Computed values

ωB97M-V/SMD//B3LYP-D4 run on second transition state in the aqueous oxidation of the Si-Si bond of SiH-Si across the dimer of a nine-atom cage cut from Si(100) and capped with H (a cluster model of silicon) by H2O2, 3 further explicit waters, etchant at 1 mol/L, multistep oxidation; at this point: Si-O forms, Si-Si breaks and O-O breaks finished: Si-Si Wiberg bond order (bond to the leaving group) = 0.80, IAO charge on the central Si atom = 0.02 e, partial charge on the leaving silicon from intrinsic atomic orbital analysis = 0.36 e, Si-O Wiberg bond order (forming bond) = 0.12
ωB97M-V/SMD//B3LYP-D4 run on the second transition state in the aqueous cleavage of the Si-Si bond of SiH(SiH3)2-SiH3 (a cluster model of silicon) by HF with H3O⁺, 3 further explicit waters, etchant at 1 mol/L, its parts already together, associative path; at this point: Si-Si breaks and H transfer finished: Si-Si Wiberg bond order (bond to the leaving group) = 0.14, IAO charge on the central Si atom = 0.67 e, partial charge on the leaving silicon from intrinsic atomic orbital analysis = -0.12 e
ωB97M-V/SMD//B3LYP-D4 run on intermediate in the aqueous cleavage of the Si-Si bond of Si(SiH3)F2-SiH3 (a cluster model of silicon) by HF, 3 further explicit waters, etchant at 1 mol/L, associative path; at this point: adduct finished: Si-Si Wiberg bond order (bond to the leaving group) = 0.93, IAO charge on the central Si atom = 1.20 e, partial charge on the leaving silicon from intrinsic atomic orbital analysis = 0.33 e
ωB97M-V/SMD//B3LYP-D4 run on first transition state in the aqueous oxidation of the Si-Si bond of SiH(SiH3)2-SiH3 (a cluster model of silicon) by H2O2 with HF, 3 further explicit waters, etchant at 1 mol/L, its parts already together, multistep oxidation; at this point: Si-O forms and 4 H transfers finished: Si-Si Wiberg bond order (bond to the leaving group) = 0.96, IAO charge on the central Si atom = -0.01 e, partial charge on the leaving silicon from intrinsic atomic orbital analysis = 0.50 e
ωB97M-V/SMD//B3LYP-D4 run on first transition state in the aqueous cleavage of the Si-Si bond of SiH3-SiH3 (a cluster model of silicon) by HF2⁻, 3 further explicit waters, etchant at 1 mol/L, associative path; at this point: Si-F forms and 2 H transfers finished: Si-Si Wiberg bond order (bond to the leaving group) = 0.91, IAO charge on the central Si atom = 0.56 e, partial charge on the leaving silicon from intrinsic atomic orbital analysis = 0.26 e, Si-F Wiberg bond order (forming bond) = 0.19
ωB97M-V/SMD//B3LYP-D4 run on transition state in the aqueous oxidation of the Si-Si bond of Si(OH)3-SiH3 (a cluster model of silicon) by Br2, 3 further explicit waters, etchant at 1 mol/L, one-step oxidation; at this point: 2 Si-Br bonds form, Si-Si breaks and Br-Br breaks finished: Si-Si Wiberg bond order (bond to the leaving group) = 0.61, IAO charge on the central Si atom = 1.63 e, partial charge on the leaving silicon from intrinsic atomic orbital analysis = 0.27 e, Si-Br Wiberg bond order (forming bond) = 0.15
ωB97M-V/SMD//B3LYP-D4 run on the second transition state in the aqueous cleavage of the Si-Si bond of Si(OH)-Si under the dimer of a nine-atom cage cut from Si(100) and capped with H (a cluster model of silicon) by HF, 3 further explicit waters, etchant at 1 mol/L, associative path; at this point: Si-Si breaks finished: Si-Si Wiberg bond order (bond to the leaving group) = 0.14, IAO charge on the central Si atom = 1.07 e, partial charge on the leaving silicon from intrinsic atomic orbital analysis = -0.31 e
ωB97M-V/SMD//B3LYP-D4 run on first transition state in the aqueous cleavage of the Si-Si bond of SiF-Si under the dimer of a nine-atom cage cut from Si(100) and capped with H (a cluster model of silicon) by F⁻, 3 further explicit waters, etchant at 1 mol/L, associative path; at this point: Si-F forms finished: Si-Si Wiberg bond order (bond to the leaving group) = 0.87, IAO charge on the central Si atom = 0.72 e, partial charge on the leaving silicon from intrinsic atomic orbital analysis = 0.12 e, Si-F Wiberg bond order (forming bond) = 0.20